crystal  space group  case  functional  remark  result  experiment
orthorhombic O₈PbSiSn₂  Cmmm  -  r2SCAN+rVV10  -  theoretical VBM–CBM gap 0.93 eV  -
hexagonal AgAlTi  P6₃/mmc  -  DFT-PBEsol  -  density of electronic states g(E) within roughly 0.2 eV on either side of the Fermi level 0.936 states/eV per atom; VRH shear modulus G 59.73 GPa; Young's modulus (Voigt–Reuss–Hill average) 154.2 GPa; elastic tensor component C11 228.9 GPa; elastic tensor component C12 91.52 GPa; elastic tensor component C13 74.62 GPa  -
Ti2AlN  P63/mmc  -  rVV10  -  theoretical VBM–CBM gap 0.00 eV  band gap = 0 eV (MAX phase, a metal, no gap)
triclinic In₅Sb₃SnTe  P1  uniaxially strained by -3.6% along [010]  DFT-r2SCAN  -  lowest optical phonon frequency at Γ (imaginary shown as negative) 46.00 1/cm  -
tetragonal ordered Mg₀.₇₅Cd₀.₁₂₅Zn₀.₁₂₅O  P4/mmm  -  r2SCAN+D4  -  theoretical E_g (direct) 4.101 eV  -
Pb3CdSe4  C2/m  -2.25% biaxial strain in the (010) plane, other dimensions held  DFT-PBEsol  without LO-TO splitting  top zone-centre optical mode 159 1/cm  -
tetragonal Ru₃W₅  P4/mmm  -  r2SCAN+SOC  doubtful: it includes the strain energy of another functional's geometry  formation enthalpy 0.30 eV atom⁻¹  -
Y2Sc2CSb2  I4/mmm  -  rVV10  -  volume 23.0 Å^3/atom  -
monoclinic ordered Sc₀.₅In₀.₅N  P2/m  -  TASK  -  electron effective mass m* 0.51 m₀  -
orthorhombic Be₄S₂Se₃Zn  Imm2  -  rVV10  -  electron effective mass m* 0.46 m₀  -
hexagonal IrNiV  P6₃/mmc  -  DFT-r2SCAN  -  theoretical VBM–CBM gap 0.00 eV  -
cubic Ir₃W  Pm3̄m  -  DFT-r2SCAN  -  room-temperature resistivity 19.5 uOhm cm  -
tetragonal Ga₂GeSe  I4̄2d  -  DFT-HSE06  -  lattice parameter along the a axis 5.750 Å; lattice parameter c 11.63 Å; mass density 5.029 g/cc; mean NN distance 2.467 Å; minimum first-shell distance around Se 2.569 Å; longest center-to-vertex distance in the Se coordination polyhedron 2.569 Å  -
Li2AlIrO4  P2/m  -1% biaxial strain in the (100) plane  DFT-PBEsol  without LO-TO splitting  top zone-centre optical mode 615 1/cm  -
rhombohedral ordered LiHgP₀.₅Sb₀.₅  R3m  -  DFT-r2SCAN  -  volume 22.0 Å^3/atom  -
tetragonal AuGaTe₂  I4̄2d  -  Hartree-Fock  -  volume 32.8 Å^3/atom  -
orthorhombic Pb₅Si₃  Amm2  -  DFT-r2SCAN  without LO-TO splitting  top zone-centre optical mode 446 1/cm  -
cubic ordered Mg₀.₇₅Cd₀.₂₅Te  P4̄3m  under an applied pressure of 1 GPa  DFT-r2SCAN  -  lattice parameter along the a axis 6.431 Å; mass density 4.343 g/cc; mean NN distance 2.779 Å; minimum first-shell distance around Te 2.772 Å; longest center-to-vertex distance in the Te coordination polyhedron 2.823 Å; volumetric change -2.426 %  -
rhombohedral MgPb₃Se₂Te₂  R3m  -  DFT-HSE06  -  theoretical E_g (direct) 1.018 eV  -
hexagonal AuGaSSe  P6₃mc  at the lattice parameters of InGaSSe  HSE06+D3(BJ)  -  theoretical VBM–CBM gap 0.00 eV  -
Co2HfSi2  I4/mmm  +1% biaxial strain in the (110) plane  PET-OMat-S (machine-learned potential)  without LO-TO splitting  top zone-centre optical mode 492 1/cm  -
tetragonal Nb₂Si₂Ti  P4/mbm  -  DFT-HSE06  -  elastic tensor component C33 341.4 GPa; elastic tensor component C44 155.0 GPa; ν_H 0.216; aggregate compressional wave velocity V_P 7.843 km/s; speed of sound (shear waves, polycrystal) 4.718 km/s; Debye temperature Θ_D from the average sound velocity 625.2 K  -
rhombohedral MoS₄Zr  R3m  -  HSE06+D3(BJ)  -  formation enthalpy -1.25 eV atom⁻¹  -
rhombohedral ordered LiSn₀.₅Ge₀.₅Br₃  R3  -  DFT-r2SCAN  doubtful: this method may have relaxed the cell to another structure than the given one  average ε_∞ 3.835  -
rhombohedral As₂LaTa  R3̄m  -  DFT-PBEsol  -  Debye temperature Θ_D from the average sound velocity 294.8 K  -
trigonal Ba₃SSe₂  P3̄m1  -  MACE-MPA-0+D3(BJ) (machine-learned potential)  -  elastic tensor component C44 32.51 GPa; ν_H 0.260; aggregate compressional wave velocity V_P 4.045 km/s; speed of sound (shear waves, polycrystal) 2.303 km/s; Debye temperature Θ_D from the average sound velocity 233.2 K  -
hexagonal BCRb  P6₃/mmc  -  DFT-PBEsol  -  density of electronic states g(E) within roughly 0.2 eV on either side of the Fermi level 0.075 states/eV per atom; VRH shear modulus G 97.26 GPa; Young's modulus (Voigt–Reuss–Hill average) 230.6 GPa; elastic tensor component C11 380.2 GPa; elastic tensor component C12 74.04 GPa; elastic tensor component C13 -2.18 GPa  -
rhombohedral NaPt₂S₃  R3̄m  at the lattice parameters of NaPt₂Se₃  DFT-HSE06  without LO-TO splitting  top zone-centre optical mode 359 1/cm  -
hexagonal PbPt₂Sn  P6̄m2  -  MACE-MPA-0 (machine-learned potential)  -  volume 21.9 Å^3/atom  -
tetragonal BaCu₂S₂  I4₁/amd  -  DFT-PBEsol  -  average ε_∞ 6.227; directionally averaged long-wavelength refractive index 2.495  -
tetragonal AlCo₂Ni  P4/mmm  -  DFT-PBEsol  -  magnetic moment per atom 0.70 Bohr magnetons per atom  -
Mg2C3  C2/m  +3.6% uniaxial strain along [001]  r2SCAN+D4  -  volume 10.9 Å^3/atom  -